compound; symmetry; case; method; remark; result
gas-phase reaction Sb(NMe2)3 + NH3 → Sb(NH2)(NMe2)2 + HNMe2; -; -; CCSD(T)//PBE0-D3(BJ); "not checked against measurements; the barrier from the reactants' complex may be much higher"; single-step enthalpy of the transition state relative to separated reactants at 298 K 74.4 kJ/mol
α-cristobalite SiO2(101) with OSiMe3 and OH coverages of 2.4 and 2.4 nm⁻²; -; "C atom (in a molecule with no bond to the surface; bonded to H and 2 O) of intact adsorbed HCOOH, surface coverage 0.61 nm⁻²"; r2SCAN on r2SCAN+rVV10 geometries; "one of several forms of this termination; at best metastable, as a reacted form is lower; less sure, as electrons probably drifted into a level that the hole pulls down"; "C Bader charge (core-hole state, incl. hole charge) 0.52 e; increase in the adsorbate's Bader electron population with the core hole (an overestimate of the charge transfer) 0.17"
vacancy-compensated Zn-doped zinc-blende AlN (12.5% of cation sites substituted, 4.17% of N sites vacant); -; relaxed lattice parameters and positions (zero stress), one Al42Zn6N46 SQS, no configurational averaging; HSE06 on r2SCAN+rVV10 geometries; this method missed its lab check; computed E_g (counting any defect levels) 2.04 eV
adsorbed NbCl5 on the Si0.5Ge0.5(100)-2×1 surface with singly H-terminated dimers (one H per dimer atom); -; undissociated, 0.82 molecules/nm²; RPBE-D3//r2SCAN+rVV10; "not checked against measurements; one random arrangement of the alloy"; adsorption energy, negative when adsorption is favourable -0.74 eV
hydroxylated MgO(111), with 13.1 bridging OH per nm²; -; "band of the torsion of CH3 bonded to Si (mixed with the motion of the slab's own bonds; 2 modes per cell) at the reacting site after the step O-H* + SiMe3(NMe2) → O-SiMe3* + HNMe2, 0.9 nm² cell"; PBEsol; "such values missed their lab check in r2SCAN+rVV10; the product may have lower forms; less sure, as it couples to atoms that were held"; intensity-weighted mean harmonic frequency 295 1/cm
wurtzite AlN with B on 4.17% of the cation sites and La on 4.17% of the cation sites; -; stress-free, one quasi-random Al44B2La2N48 cell; r2SCAN+rVV10; this method missed its lab check; thickness-extensional coupling factor squared, k_t² 6.7 %
adsorbed SiH4 on Mo(111); -; -; detailed balance with unit sticking on rev-vdW-DF2; "this method missed its lab check on binding energies; some starts fell apart, so it may be short-lived"; "base-10 logarithm of the desorption rate constant in s⁻¹ at 200 °C 0.5; base-10 logarithm of the desorption rate constant in s⁻¹ at 300 °C 3.0; base-10 logarithm of the desorption rate constant in s⁻¹ at 400 °C 4.7"
PH3 on the rutile SnO2 (110) surface, bare; -; undissociated, 0.78 molecules/nm²; r2SCAN+rVV10; "electrons probably enter the slab's conduction band, so it's sensitive to the cell and method; a lower structure may have been missed"; "shortest P_ads–O_surf bond distance 1.53 Å; largest change in P–H bond distance upon adsorption -0.021 Å"
In,Nb-codoped polar orthorhombic ZrO2 (Pca2₁) with 6.25% In and 6.25% Nb on the cation sites; -; zero stress, one Zr28In2Nb2O64 SQS supercell, coherent switching, oxygen moving across the cation planes, Pbcm pathway; r2SCAN+rVV10; -; "V_TS per cation 33.00 Å³; computed E_g (at the transition state) 3.78 eV"
(2×1)-reconstructed Ge(100) surface with each dimer capped by one OH and one H and all OH on the same side of the row; -; band of the symmetric C-H stretch of CH2 bonded to C and N (2 modes per cell) at the reacting site after the step O-H* + Hf(NEtMe)4 → O-Hf(NEtMe)3* + HNEtMe, cell covering 1.3 square nanometres; rev-vdW-DF2; the product may have lower forms; avg. bond length (stretching bonds) 1.113 Å
gas-phase dissociation SnMe(CF3)⁻ → SnMe + CF3⁻; -; -; ωB97M-V//ωB97X-D3(BJ); not checked against measurements; D(0 K) 2.16 eV
gaseous Ru(NH2); -; name: amidoruthenium; ωB97M-V//ωB97X-D3(BJ); not checked against measurements; "IE_v 7.29 eV; ionization energy (adiabatic) 7.30 eV"
amorphous form of InGaZnO4; -; Zn atom (bonded to 5 O at 1.93 to 2.25 Å), quenched, defect-free, sample ID 1; r2SCAN with semicore states; "such values missed their lab check; a learned potential made the glass"; ⁶⁷Zn quadrupolar coupling constant C_Q -19.9 MHz
the second transition state in the aqueous cleavage of the Si-O bond of SiF3-OSi(OH)2F (a cluster model of SiO2) by H3PO4; -; "3 further explicit waters, etchant at 1 mol/L, associative path; at this point: Si-O forms"; B3LYP-D4/C-PCM; -; "Si–O(leaving group) distance 1.677 Å; magnitude of the imaginary wavenumber 75 1/cm; r(Si–O, forming) 2.922 Å; angle θ between the incipient bond and the bond to the leaving group (LG) 71 deg"
amorphous In-Ga-Zn-O (In:Ga:Zn = 1:1:2); -; "Ga atom (neighbours O at 1.82, 1.85 and 1.89 Å; H at 1.56 Å; nearest metal Ga at 2.97 Å; 1.56 Å from the defect) at interstitial H (charge -1; as H on metal; nearest metals Ga at 1.6 Å, Zn at 2.1 Å, Ga at 2.6 Å, Zn at 2.7 Å and Ga at 3.1 Å)"; HSE06 on r2SCAN geometries; "such values missed their lab check; a learned potential made the glass; usually not the lowest form at this charge"; "⁷¹Ga NMR quadrupolar coupling parameter C_Q -16.5 MHz; asymmetry parameter of the nuclear quadrupole interaction 0.38"
amorphous In-Ga-Zn-O (In:Ga:Zn = 1:3:2); -; "Zn atom (with a share of the trapped electrons; neighbours O at 1.97 and 2.02 Å; nearest metal In at 2.72 Å; 1.66 Å from the defect) at an O vacancy (charge 0; the missing O was bonded to 1 In, 1 Ga and 1 Zn; nearest metals Zn at 1.7 Å, In at 2.0 Å, Ga at 2.6 Å, Zn at 3.2 Å and Ga at 3.6 Å)"; r2SCAN; "such values missed their lab check; a learned potential made the glass"; "⁶⁷Zn quadrupolar coupling constant C_Q 36.5 MHz; asymmetry parameter of the nuclear quadrupole interaction 0.36"
W_Ni in a-Ni50Ta50; -; arithmetic mean over sites; r2SCAN; a learned potential made the glass; "Bader charge on the W atom -0.39 e; volume enclosed by the zero-flux surfaces around W 17.5 Å³; magnetic moment on W 0.0 Bohr magnetons; shortest W–X distance (X = any atom) 2.42 Å"
indium arsenide (InAs); -; fluorine interstitial, charge state -1, free-carrier scattering neglected, defect concentration 1 × 10²⁰ cm⁻³; PBEsol (partly with r2SCAN force constants) + T-matrix and Boltzmann transport; "the same calculation in r2SCAN missed its lab check on dopants that give free carriers; the defect's scattering is probably a little low; the host's gap nearly or wholly closes in this functional"; "κ_L (300 K, boundary MFP 20 nm) 2.68 W/m-K; κ_L (300 K, boundary MFP 100 nm) 5.25 W/m-K; κ_L (300 K, boundary MFP 1000 nm) 9.82 W/m-K"
thermal atomic layer deposition of RuAl from Ru3(CO)12 followed by Al(C2H5)3 on the Al-terminated RuAl(100) surface; -; doses: 10 Pa for 2 s then 100 Pa for 10 s, with 5 s purges; a mean-field microkinetic model on RPBE//rev-vdW-DF2 (worse than guessing on published processes); "this model missed its lab check; growth from the precursor alone may be false; the model has no sink for the precursor's carbon, so any that stays limits growth; no growth of RuAl, with solid C favoured; that may be false, as this functional puts deposition too far uphill"; "net growth per cycle (GPC) of Al at 400 °C 0.00 atoms/nm²; net growth per cycle (GPC) of Ru at 400 °C 0.00 atoms/nm²"
Ag; Fm-3m; free-standing 0.24 nm thick (111) film, 1 atomic layer; RPBE on rescaled r2SCAN geometries; -; Fermi-level DOS per atom 0.271 states/(eV atom)
Ga–As bond scission in Ga(OH)2(H2O)-AsH2, a molecular model of GaAs, via acidic hydrolysis with H3O⁺ in water; -; 3 additional explicit water molecules, 1 M etchant, hydrolysis; ωB97M-V/C-PCM//B3LYP-D4; "this method missed its lab check; in ωB97M-V/SMD it lies below a neighboring minimum, so is no barrier from that side; includes the metal's uptake of water; the metal may hold too few waters"; relative free energy of TS2 at 25 °C (Ga-As cleavage, separated reactants taken as zero) 11.2 kJ/mol
Si(110):H, one H on each top Si atom, after substituting Cl for 2.4 H per nm²; -; reaction H(surface) + 1/2 Cl2(g) → Cl(surface) + 1/2 H2(g), simulation cell with a 1.25 nm² cross-section parallel to the surface; RPBE//r2SCAN+rVV10; r2SCAN+rVV10 missed its lab check on metals; mean reaction energy between zero coverage and this coverage -1.45 eV
*CH3NCCH + *O → *CH2NCCH + *OH on Ru(10-11); -; -; harmonic transition-state theory on optB88-vdW//rev-vdW-DF2; the same calculation in rev-vdW-DF2 missed its lab check on barriers; "log10 of the forward rate constant in s⁻¹ at 200 °C, per site at unit coverages -3.3; log10 of the forward rate constant in s⁻¹ at 300 °C, per site at unit coverages -0.5; log10 of the forward rate constant in s⁻¹ at 400 °C, per site at unit coverages 1.4; log10 k_b (s⁻¹ per site, unit coverages) at 300 °C 5.0"
orthorhombic LuNi; Pnma, #62; crystal structure from r²SCAN, cell edges b, c, a in order of increasing length; r2SCAN; -; "product of bulk resistivity and electron mean free path for current along a, with constant mean free path 12.7 ×10⁻¹⁶ Ω m²; ρ₀λ product along b (constant mean free path approximation) 10.2 ×10⁻¹⁶ Ω m²; resistivity–mean free path product for transport along c, constant-λ approximation 24.3 ×10⁻¹⁶ Ω m²; ρλ (constant λ, from direction-averaged σ) 13.8 ×10⁻¹⁶ Ω m²"